Computed values

When the reaction Si2Cl6 → Si(SiCl3)Cl2* + Cl* at a full inhibitor layer of butanethiol (bound by BuSH → C4H9S* + ½ H2; 6.1 per nm²) on clean (110) facet of W (1.48 nm² cell, gas at 10 Pa) is calculated with transition-state theory on r2SCAN+rVV10 (remark: not checked against measurements; from a constrained structure, not a true saddle; the inhibitors move aside, over an unknown barrier; with estimated vibrations), the Arrhenius activation energy of the reaction from the adsorbed state (400 °C) is 2.93 eV, the log10 of the prefactor of the reaction from the adsorbed state in s⁻¹ (400 °C) is 12.4, the log10 of the rate constant of the reaction from the adsorbed state in s⁻¹ (400 °C) is -9.5 and the log10 of the reaction probability per collision (400 °C) is -25.0.
We ran r2SCAN+rVV10 on bis(ethylcyclopentadienyl)ruthenium adsorbed on a full inhibitor layer of aniline (bound by aniline → C6H6N* + ½ H2; 3.3 per nm²) on clean (10-10) facet of Ru (0.92 nm² cell) (remark: not checked against measurements; crowded by its periodic images; r2SCAN+rVV10's magnetism here may be an artefact) and found that its molecular adsorption energy (negative if bound) is -1.04 eV.
We ran transition-state theory on HSE06-D3(BJ)//r2SCAN+rVV10 on H2 adsorbed on a full inhibitor layer of (dimethylamino)dimethyl(octyl)silane (bound by SiMe2(nOct)(NMe2) + H* → SiC10H23* + C2H7N; 0.7 per nm²) on methylated amorphous SiO2 with 2.8 × 10¹⁴ Si-CH3/cm² and 1.4 × 10¹⁴ OH/cm² (SiOCH model) (1.45 nm² cell) (remark: r2SCAN+rVV10 missed its lab check on layers' densities and losses; one patch of a glass that a learned potential made; the slab may have a lower form) and found that its log10 of the rate constant of molecular desorption in s⁻¹ (150 °C) is 12.8, its log10 of the rate constant of molecular desorption in s⁻¹ (250 °C) is 12.8, its log10 of the rate constant of molecular desorption in s⁻¹ (350 °C) is 12.8 and its log10 of the rate constant of molecular desorption in s⁻¹ (450 °C) is 12.8.
We ran HSE06-D3(BJ)//r2SCAN+rVV10 on the reaction N-H* + Mn(EtCp)2 → N-Mn(EtCp)* + EtCpH (Mn(EtCp)2 = bis(ethylcyclopentadienyl)manganese) on amorphous Si3N4 with 4.3 NH2 and 4.3 NH per nm² (1.16 nm² cell) (remark: not checked against measurements; its edge-sharing tetrahedra may be unusually reactive; one patch of a glass that a learned potential made; the slab has a lower form) and found that its desorption energy of the gaseous product is 0.90 eV.
When the reaction [C4H9S]* + InCp → C5H5* + [C4H9S]In (InCp = (cyclopentadienyl)indium) at a full inhibitor layer of butanethiol (bound by BuSH → C4H9S* + ½ H2; 5.6 per nm²) on bare TiN(100) (1.78 nm² cell) is calculated with optB88-vdW//r2SCAN+rVV10 (remark: not checked against measurements; from a constrained structure, not a true saddle; the reference layer relaxed to a lower form), the transition-state energy (relative to the separated reactants) is 3.38 eV and the activation barrier (from the adsorbed state) is 3.73 eV.
When the reaction Hf(NEtMe)4 → HfC12H32N4(H)* (in which the surface's O-H bond parts, with what it took from the surface in brackets; Hf(NEtMe)4 = tetrakis(ethylmethylamido)hafnium) at a full inhibitor layer of ethanol (bound by EtOH + OH* → C2H5O* + H2O; 5.9 per nm²), less one molecule per cell, on OH-terminated amorphous HfO2 (6.7 OH nm⁻²) (1.19 nm² cell) is calculated with rev-vdW-DF2//r2SCAN+rVV10 (remark: not checked against measurements; an unconfirmed saddle; crowded by its periodic images; one patch of a glass that a learned potential made), the activation barrier (from the adsorbed state) is 0.75 eV.
When the reaction N-H* + MoCl5 → N-MoCl4* + HCl on θ-TaN(0001) terminated by a full layer of NH at the next N sites (0.89 nm² cell) is calculated with optB88-vdW//r2SCAN+rVV10 (remark: not checked against measurements; its electronic state is in doubt), the reaction energy (from the separated reactants to the separated products) is -1.81 eV.
We ran rev-vdW-DF2//r2SCAN+rVV10 on the reaction [C4H3S]* + Ru(tmm)(CO)3 → [C4H3S]Ru(tmm)(CO)2* + CO (Ru(tmm)(CO)3 = tricarbonyl(trimethylenemethane)ruthenium) at a full inhibitor layer of thiophene (bound by thiophene → C4H3S* + ½ H2; 4.7 per nm²), less one molecule per cell, on clean (111) facet of Cu (1.48 nm² cell) (remark: not checked against measurements; an unconfirmed saddle) and found that its transition-state energy (relative to the separated reactants) is 1.49 eV and its activation barrier (from the adsorbed state) is 2.05 eV.
When the reaction O-H* + Hf(NMe2)4 → O-Hf(NMe2)3* + HNMe2 (Hf(NMe2)4 = tetrakis(dimethylamido)hafnium) at a full inhibitor layer of butylphosphonic acid (bound by BuPO3H2 → PC4H10O3* + H*; 2.8 per nm²), less one molecule per cell, on wurtzite CoO(0001) with 5.7 bridging OH per nm² (a model of cobalt's native oxide) (1.40 nm² cell) is calculated with rev-vdW-DF2//r2SCAN+rVV10 (remark: not checked against measurements; from a constrained structure, not a true saddle; the true top may be higher; this method nearly closes the oxide's gap), the transition-state energy (relative to the separated reactants) is -0.81 eV.
We ran transition-state theory on HSE06-D3(BJ)//r2SCAN+rVV10 on the reaction [C2H5O]* + MoCl5 → Cl* + [C2H5O]MoCl4 at a full inhibitor layer of ethanol (bound by EtOH + OH* → C2H5O* + H2O; 4.5 per nm²) on hydroxylated m-ZrO2(-111), bridging OH coverage 4.5 nm⁻² (1.33 nm² cell, gas at 10 Pa) (remark: not checked against measurements; from a constrained structure, not a true saddle; in the adsorbed product the ligand only bridges to the surface; the top may be a constrained point on the way into the layer; with estimated vibrations) and found that its log10 of the reverse rate constant in s⁻¹ (400 °C) is 0.0.
When the reaction MoO2Cl2 → MoOCl2* + O* at a full inhibitor layer of hexanethiol (bound by HexSH → C6H13S* + ½ H2; 5.9 per nm²), less one molecule per cell, on clean (110) facet of Mo (1.54 nm² cell, gas at 10 Pa) is calculated with transition-state theory on r2SCAN+rVV10 (remark: not checked against measurements; from a constrained structure, not a true saddle; the adsorbed precursor is ionized, so this holds only at about one per cell; the inhibitors move aside, over an unknown barrier; the reference layer relaxed to a lower form; the top may be a constrained point on the way into the layer; with estimated vibrations), the Arrhenius activation energy of the reaction from the adsorbed state (400 °C) is 0.56 eV, the log10 of the prefactor of the reaction from the adsorbed state in s⁻¹ (400 °C) is 12.2 and the log10 of the rate constant of the reaction from the adsorbed state in s⁻¹ (400 °C) is 8.0.
We ran transition-state theory on rev-vdW-DF2//r2SCAN+rVV10 on MoCl5 adsorbed on a full inhibitor layer of benzoic acid (bound by PhCOOH + OH* → C7H5O2* + H2O; 4.5 per nm²), less one molecule per cell, on OH-terminated amorphous Al2O3 (7.2 OH nm⁻²) (1.11 nm² cell) (remark: not checked against measurements; one patch of a glass that a learned potential made; the slab has a lower form; with estimated vibrations) and found that its Arrhenius activation energy of molecular desorption (400 °C) is 0.55 eV, its log10 of the rate constant of molecular desorption in s⁻¹ (250 °C) is 11.2, its log10 of the rate constant of molecular desorption in s⁻¹ (400 °C) is 12.4 and its log10 of the rate constant of molecular desorption in s⁻¹ (550 °C) is 13.2.
When the reaction [C4H9S]* + Hf(NMe2)4 → NMe2* + [C4H9S]Hf(NMe2)3 (Hf(NMe2)4 = tetrakis(dimethylamido)hafnium) at a full inhibitor layer of butanethiol (bound by BuSH → C4H9S* + ½ H2; 6.5 per nm²) on bare NiAl(110) surface (0.92 nm² cell, gas at 10 Pa) is calculated with transition-state theory on r2SCAN+rVV10 (remark: not checked against measurements; a higher saddle may lie on the way; a surface atom is drawn up, over an unknown barrier; an inhibitor lifts off the surface, over an unknown barrier; crowded by its periodic images; from a constrained structure, not a true saddle; includes a rearrangement of the surface; the products lie above the transition state; the top may be a constrained point on the way into the layer; with estimated vibrations), the Arrhenius activation energy of the reaction from the adsorbed state (250 °C) is 2.72 eV, the log10 of the prefactor of the reaction from the adsorbed state in s⁻¹ (250 °C) is 8.5 and the log10 of the rate constant of the reaction from the adsorbed state in s⁻¹ (250 °C) is -17.6.
We ran r2SCAN+rVV10 on the reaction O-H* + Ru(EtCp)(dmpd) → O-Ru(dmpd)* + EtCpH (Ru(EtCp)(dmpd) = (2,4-dimethylpentadienyl)(ethylcyclopentadienyl)ruthenium) on amorphous WO3 with 4.1 OH/nm² (model of the native oxide on W) (1.46 nm² cell) (remark: one patch of a glass that a learned potential made) and found that its length of the new Ru-O bond in the product is 2.03 Å.
We ran rev-vdW-DF2//r2SCAN+rVV10 on Si3H8 adsorbed on Si0.5Ge0.5(100)-(2×1) with the dangling bond of each dimer atom saturated by one H (1.22 nm² cell) (remark: not checked against measurements; one random arrangement of the alloy) and found that its molecular adsorption energy (negative if bound) is -0.45 eV.